r²SCAN run on Mn₁₁Pb₈ (Pnma, #62) finished: bulk modulus B0 = 61 GPa